First-principles data

* α-lead monoxide, Nb on the Pb site (Nb(Pb)), 1-in-16 replacement: HSE06 calculated maximum gap around the Fermi energy 1.414 eV, calculated E_gap (HOMO-LUMO) 0.000 eV [expt.: undoped PbO (α, P4/nmm): band gap 1.96 eV (direct)]
* La5CoAu2 (Pbam), (100) surface, 13.5 Å film: HISS calculated VBM–CBM gap 0.0 eV
* trigonal Ga6Al2N7P (P3m1, #156), As on the N site (As(N)) (site 3 of 7), x_As = 14.3%: rev-vdW-DF2 N(E) within ~0.4 eV of EF 0.085 states/eV per atom
* Sr5Mg (P-62m), (10-10) surface, 12.1 Å film: TM (remark: doubtful) N(E) within ~0.2 eV of EF 1.097 states/eV per atom
* orthorhombic Ca2ZrO4 (Pbam, #55), H on the O site (H(O)) (5-fold site), 1-in-16 replacement: HSE06 substitutional energy 6.1 eV
* rhombohedral Co4Cu(10-11) surface (R-3m, #166), 8.5 Å slab: r2SCAN E_vac − EF 4.5 eV
* orthorhombic Cs4Cu3AgO4 (Fmm2, #42): r2SCAN+D3(BJ) electron effective mass m* 0.39 m_0
* hexagonal BaCa3Pd(10-10) surface (P6_3/mmc, #194), 21.1 Å slab: PBEsol surface energy σ 0.4 J m⁻²
* monoclinic ordered Mg0.625Zn0.375O (P2/m, #10): PBE0 calculated maximum gap around the Fermi energy 5.460 eV, calculated E_gap (HOMO-LUMO) 5.460 eV
* rhombohedral Mg4Cu2Zn(0001) surface (R-3m, #166), 14.1 Å slab: HSE06 (remark: doubtful: it includes the strain energy of another functional's geometry) surface energy σ 0.9 J m⁻²
* RhPdAs (P4/nmm), (100) surface, 5.8 Å film: HSE06 (remark: doubtful: it includes the strain energy of another functional's geometry) surface energy σ 1.4 J m⁻²
* HfPtTe4 (P-3m1), neutral Te vacancy (next to 3 Hf), 24-atom cell: r2SCAN+rVV10 average outward displacement of the defect's nearest neighbors 0.418 Å, maximum atomic displacement in the host lattice 0.497 Å